a-In-Ga-Zn-O (In:Ga:Zn = 3:1:1) containing an O_i defect (site mean, EF set to the CBM, μ = ½E(O2)) was studied in DD-PBE0 (remark: a learned potential made the glass; not checked against measurements, and a related check on crystals missed), where its E^f (q = 0) equals 0.81 eV and its E^f (q = -2) equals -1.09 eV.
fluorine substituting for oxygen in amorphous indium gallium zinc oxide (In:Ga:Zn = 1:1:2) (O site coordinated by two In (2.04, 2.17 Å) and two Zn (2.07, 2.10 Å) in the pristine host) was studied in r2SCAN (remark: a learned potential made the glass; not checked against measurements; one site in one model; in a larger cell the conduction band may take its electrons), where its charge-state transition level (+/−) under the CBM equals -0.38 eV.
gaseous SiCl3(NSi2H6) (name: trichloro(disilylamino)silane) was studied in B2GP-PLYP-D3(BJ)//ωB97X-D3(BJ) (remark: not checked against measurements), where its IP_vert equals 10.24 eV, its IE_ad equals 9.56 eV, its adiabatic electron affinity EA_ad equals 0.45 eV and its anion vertical electron detachment energy (VEDE) equals 2.80 eV.
Within r²SCAN ΔSCF on r²SCAN+rVV10 geometries, a C atom (in C6H18HfN3; bonded to 3 H and N; one of 6 alike) of the adsorbed product of the step N-H* + Hf(NMe2)4 → N-Hf(NMe2)3* + HNMe2 on aminated m-HfO2(001) surface with bridging NH2 and bridging OH coverages of 3.8 and 3.8 nm⁻², respectively (areal coverage of 0.95 per square nanometer) (remark: its lab check passed, but had no case like this; the surface is metastable, as it has a lower form; the product may have lower forms) is found to have a C 1s BE (vs. E_vac of the adsorbate-free surface, one-point calibration to experiment) of 289.75 eV.
The reaction Mo(MeCp)(CO)2(NO) → Mo(MeCp)(CO)(NO)* + CO (Mo(MeCp)(CO)2(NO) = dicarbonyl(methylcyclopentadienyl)(nitrosyl)molybdenum) at a full inhibitor layer of aniline (bound by aniline + OH* → C6H6N* + H2O; 4.5 per nm²), less one molecule per cell, on OH-terminated amorphous Al2O3 (7.2 OH nm⁻²) (1.11 nm² periodic slab, gas held at 10 Pa) was studied in transition-state theory on HSE06-D3(BJ)//r²SCAN+rVV10 (remark: not checked against measurements; a higher saddle may lie on the way; from a constrained structure, not a true saddle; one patch of a glass that a learned potential made; the constraint may raise the top; the slab has a lower form; the true top may be higher; with estimated vibrations), where its log10(k/s⁻¹) from the adsorbed state at 250 °C equals -23.7.
An O atom (of a hydroxyl; neighbours Ga at 1.93 Å (which has 4 O), Zn at 2.00 Å (4 O), Ga at 2.29 Å (5 O); H at 0.968 Å; 0.97 Å from the defect) at interstitial H (charge +1; as a hydroxyl; nearest metals Ga at 2.5 Å, Zn at 2.5 Å, Ga at 2.7 Å, Ga at 3.4 Å and In at 3.4 Å) in a-InGaZnO4 cooled at a rate of 270 × 10¹² K/s was studied in r2SCAN (remark: such values missed their lab check; a learned potential made the glass), where its ¹⁷O quadrupole coupling C_Q (eQV_zz/h) equals -6.61 MHz and its electric field gradient asymmetry parameter equals 0.43.
Within rev-vdW-DF2, Si2Cl6 adsorbed on the Si-terminated TiSi(210) surface (b < c < a) is found to have a ΔE_ZPE,ads of 0.01 eV, a q_Bader(ads) of -0.26 e, a work function change upon adsorption at one adsorbate per 0.97 nm² of -0.33 eV and a highest harmonic vibrational frequency of the adsorbate of 567 cm-1.
Within LAK on r²SCAN geometries, an In atom (bonded to 4 O and 1 H; to 5 O without the defect; 1.92 Å from the defect) at an O vacancy holding one H (charge +1; as H on metal; the missing O was bonded to 1 In and 2 Zn; nearest metals Zn at 1.9 Å, In at 2.0 Å, Zn at 2.0 Å, In at 3.2 Å and Zn at 3.3 Å) in amorphous In-Zn-O with In:Zn = 1:2 (remark: such values missed their lab check, which had only other elements; a learned potential made the glass) is found to have a ¹¹⁵In nuclear quadrupole coupling constant (C_Q) of 172 MHz.
Within optB88-vdW//rev-vdW-DF2, the decomposition of surface-bound CH3C(CH)CH3 to surface-bound CH3C(C)CH3 and hydrogen adatom on Ir(111) (remark: not checked against measurements) is found to have a ΔEr (each adsorbed species calculated separately) of -0.55 eV.
A free-standing (111) nanofilm (thickness 0.46 nm) of Al (Fm-3m, #225) (2-layer slab) was studied in RPBE on rescaled r²SCAN geometries (remark: not checked against measurements), where its energy ΔE above the bulk crystalline phase (T = 0 K) equals 0.327 eV/atom and its excess energy per unit nominal surface area at 0 K equals 0.73 J/m².
Within r²SCAN+rVV10//rev-vdW-DF2, the surface reaction cyclo[C(C(C)(CH3))CHCHC(CH)CHCH](a) → cyclo[C(C(C)(CH3))CHCHC(C)CHCH](a) + H(a) on the Ru(10-11) facet (remark: the same calculation in rev-vdW-DF2 missed its lab check) is found to have an intrinsic activation energy of the surface step, from the adsorbed reactant of 0.59 eV.
an unsupported (010) nanosheet comprising 6 cationic layers of orthorhombic Pca21-Hf0.5Zr0.5O2 (polar axis along c, alternating Hf and Zr planes, 1 HF adsorbed per 27 Å² surface cell on each side) was studied in HSE06 on r²SCAN+rVV10 geometries (remark: not checked against measurements; sensitive to the arrangement of H; the k-mesh can miss a band edge), where its ionisation potential averaged over the two faces equals 9.04 eV, its E_vac − E_CBM averaged over both faces equals 3.42 eV and its calculated energy band gap (counting any surface states) equals 5.61 eV.
Within r2SCAN, Zn at the Ga position in wurtzite GaN (q = -1) (remark: such values missed their lab check) is found to have an initial-state N 1s core-level shift (CLS) in binding energy vs. pristine bulk, mean over 4 atoms 2.0 Å from the defect centre of -0.86 eV.
Within r2SCAN, an H atom (of a hydroxyl; nearest O at 0.992 and 1.65 Å; its O has In at 2.17 Å (which has 5 O), In at 2.30 Å (6 O), In at 2.52 Å (6 O)) at interstitial H (charge -1; as a hydroxyl; nearest metals In at 2.6 Å, Ga at 2.7 Å, In at 2.8 Å, In at 2.9 Å and In at 2.9 Å) in amorphous In-Ga-Zn-O (In:Ga:Zn = 2:2:1) (remark: such values missed their lab check, which had only other elements; a learned potential made the glass; the structure isn't a minimum in HSE06; metals trap two of the electrons, and in HSE06 such forms are almost never as stable as charge +1; includes a lasting rearrangement of the glass) is found to have a ²H C_Q of 0.207 MHz and an electric field gradient asymmetry parameter of 0.04.
the gas-phase dissociative ionization e⁻ + Ta(NtBu)(NMe2)3 → Ta(NMe2)3⁺ + NtBu + 2 e⁻ was studied in ωB97M-V//ωB97X-D3(BJ) (remark: not checked against measurements), where its minimum energy thermochemically required for the reaction at 0 K equals 11.12 eV.
Within r²SCAN + Boltzmann transport with a constant mean free path, BaAu2 (P6/mmm) (r2SCAN structure) (remark: this method missed its lab check) is found to have an apparent carrier concentration from the magnitude of the mean Hall coefficient at 295 K of 0.836 ×10²² cm⁻³ and a μH(295 K) per nm of mean free path of 3.06 cm² V⁻¹ s⁻¹.